Computed values

When CoCu14In (No. 38) is calculated with r2SCAN, the mean net atomic charge of Co from Bader analysis is 0.02 e, the mean net atomic charge of Cu from Bader analysis is -0.03 e and the mean net atomic charge of In from Bader analysis is 0.38 e.
When ordered ScMg0.25Zn0.75 (No. 166) is calculated with r2SCAN, the mean net atomic charge of Sc from Bader analysis is 1.36 e, the mean net atomic charge of Mg from Bader analysis is 1.01 e and the mean net atomic charge of Zn from Bader analysis is -2.14 e.
We ran r2SCAN on KHoP4O12 (No. 15) and found that its mean net atomic charge of K from Bader analysis is 0.90 e, its mean net atomic charge of Ho from Bader analysis is 2.38 e, its mean net atomic charge of P from Bader analysis is 3.88 e and its mean net atomic charge of O from Bader analysis is -1.57 e.
We ran r2SCAN on Pd6SnTe2 (No. 107) and found that its mean net atomic charge of Pd from Bader analysis is -0.20 e, its mean net atomic charge of Sn from Bader analysis is 0.87 e and its mean net atomic charge of Te from Bader analysis is 0.18 e.